Calculated properties

ScCrAs2 (space group R-3m), (11-20) surface, 7.5 Å film
functional: DFT (PBEsol)
DOS near EF (about ±0.2 eV): 0.598 states/eV per atom
spin polarisation near the Fermi level: 42.78 %
highest spin magnetic moment among all atomic sites: 2.885 μ_B

TaRhCoZn(100) surface (space group I4̄m2, #119), 8.0 Å film
functional: rev-vdW-DF2
DOS near EF (about ±0.2 eV): 0.778 states/eV per atom

Pt4NiAu (space group P4/mmm)
functional: HSE06 hybrid DFT
DOS near EF (about ±0.2 eV): 0.471 states/eV per atom
highest spin magnetic moment among all atomic sites: 1.319 μ_B

YbNiAl(101̄0) surface (space group P6̄2m, #189), 22.8 Å film
functional: BEEF-vdW
remark: doubtful
DOS near EF (about ±0.2 eV): 0.567 states/eV per atom

Rh₃Cu (space group I4/mmm, #139)
functional: HSE06 hybrid DFT
DOS near EF (about ±0.2 eV): 0.883 states/eV per atom

Y4HfN5 (space group I4/m), (110) surface, 10.7 Å film
functional: DFT (PBEsol)
DOS near EF (about ±0.2 eV): 0.188 states/eV per atom

HfGe₂BiO₈(100) surface (space group I4̄m2, #119), 6.8 Å film
functional: DFT-LDA
DOS near EF (about ±0.2 eV): 0.210 states/eV per atom

BaSnBi₂, (001) surface slab, about 9 Å thick (on the ordered crystal's own axes), with As for the outermost Bi
functional: DFT (PBEsol)
remark: doubtful: the cells may differ in a second way, such as a distortion that only some of them made, so their differences needn't come from the stated change
DOS near EF (about ±0.2 eV): 0.596 states/eV per atom

TiMo₈ (space group C2/m, #12)
functional: DFT (PBEsol)
DOS near EF (about ±0.2 eV): 0.567 states/eV per atom
Hill-averaged shear modulus GH: 113.6 GPa
modulus of elasticity (Hill average): 297.8 GPa
Poisson's ratio (Hill): 0.310
aggregate compressional wave velocity VP: 6.477 km s⁻¹
polycrystalline shear wave velocity: 3.398 km s⁻¹

BaZn₂Al(112̄0) surface (space group R3m, #160), 6.5 Å film
functional: r2SCAN meta-GGA
remark: doubtful
DOS near EF (about ±0.2 eV): 0.665 states/eV per atom

Rb2LaOsO6 (space group Fm-3m)
functional: r2SCAN meta-GGA
DOS near EF (about ±0.2 eV): 0.455 states/eV per atom

Hf₂PdGe₂(100) surface (space group P4/mbm, #127), 9.8 Å film
functional: r2SCAN meta-GGA
DOS near EF (about ±0.2 eV): 0.554 states/eV per atom

BaLa₂Se₃ (space group P3̄m1, #164)
functional: HSE06 hybrid DFT
DOS near EF (about ±0.2 eV): 0.346 states/eV per atom

Rh5Sn (space group C2/m)
functional: vdW-DF-cx
DOS near EF (about ±0.2 eV): 1.373 states/eV per atom

VIrGa, (101̄0) surface slab, about 12 Å thick (on the ordered crystal's own axes), with In for the outermost Ga
functional: HSE06 hybrid DFT
DOS near EF (about ±0.2 eV): 0.490 states/eV per atom

tungsten semicarbide, (112̄0) surface slab, about 10 Å thick
functional: optB88-vdW
DOS near EF (about ±0.2 eV): 0.633 states/eV per atom

RbCo₃O₆(010) surface (space group C2/m, #12), 16.8 Å film
functional: HSE06 hybrid DFT
DOS near EF (about ±0.2 eV): 0.100 states/eV per atom
spin polarisation near the Fermi level: -100 %
highest spin magnetic moment among all atomic sites: 2.225 μ_B

CoNi₂Se₄(001) surface (space group C2/m, #12), 5.3 Å film
functional: BEEF-vdW
DOS near EF (about ±0.2 eV): 0.801 states/eV per atom

Cu₃Sn, (0001) surface slab, about 8 Å thick, with Al for the outermost Sn
functional: AM05
DOS near EF (about ±0.2 eV): 0.454 states/eV per atom

Nb₅Cr(010) surface (space group Cmmm, #65), 6.7 Å film
functional: HSE12s
remark: doubtful
DOS near EF (about ±0.2 eV): 0.938 states/eV per atom

YScIr (space group Pnma), (010) surface, 12.7 Å film
functional: MS-B86bl
DOS near EF (about ±0.2 eV): 0.886 states/eV per atom

TiW₂NbO₈(010) surface (space group Imm2, #44), 6.9 Å film
functional: TM
DOS near EF (about ±0.2 eV): 0.500 states/eV per atom

BaAg2InSe4 (space group I-42m)
functional: r2SCAN meta-GGA
DOS near EF (about ±0.2 eV): 0.330 states/eV per atom

Nb₃W₄Mo₄, (100) surface slab, about 14 Å thick (on the ordered crystal's own axes), with Ta for the outermost W
functional: DFT (PBEsol)
DOS near EF (about ±0.2 eV): 0.765 states/eV per atom

Y2ScCu3 (space group P4/mmm), (110) surface, 9.5 Å film
functional: DFT (PBEsol)
DOS near EF (about ±0.2 eV): 0.880 states/eV per atom

VPt₄Pd₂ (space group C2/m, #12)
functional: DFT (PBEsol)
DOS near EF (about ±0.2 eV): 0.978 states/eV per atom

MgAu₂AgAl₂(101̄0) surface (space group P3̄m1, #164), 3.9 Å film
functional: N12
DOS near EF (about ±0.2 eV): 0.350 states/eV per atom

SrCaAuAl (space group Amm2, #38)
functional: WC
DOS near EF (about ±0.2 eV): 0.842 states/eV per atom
average band velocity magnitude at EF: 4.141 10⁵ m/s

Ca₂AlSi(010) surface (space group Amm2, #38), 11.1 Å film
functional: DFT-LDA
DOS near EF (about ±0.2 eV): 0.482 states/eV per atom

Co₄Pd(101̄1) surface (space group R3̄m, #166), 4.4 Å film
functional: optB88-vdW
DOS near EF (about ±0.2 eV): 1.096 states/eV per atom
spin polarisation near the Fermi level: -73.77 %
highest spin magnetic moment among all atomic sites: 1.938 μ_B

Sr₂TaO₄(100) surface (space group I4/mmm, #139), 8.0 Å film
functional: DFT (PBEsol)
DOS near EF (about ±0.2 eV): 0.378 states/eV per atom

LaRhGa(100) surface (space group P4/nmm, #129), 4.3 Å film
functional: WC
DOS near EF (about ±0.2 eV): 0.990 states/eV per atom